CdMn3Sc2Zn3 (space group Cm)
functional: HISS
remark: doubtful: it includes the strain energy of another functional's geometry
mixing energy relative to Sc2Mn3Zn4 and Sc2Mn3Cd4 in the Fmmm structure: 222.8 meV per atom